| Compound | Space group | Theory | Result |
|---|---|---|---|
| KTP-type TlTiO(PO$_4$) | - | r²SCAN | effective mass of electrons 4.90 m0 |
| tetragonal Li$_5$Hg$_4$Pb intermetallic | P4/mmm, tetragonal | r²SCAN | real part of the relative permittivity at 633 nm -19; imaginary part of the dielectric function at 633 nm 13 |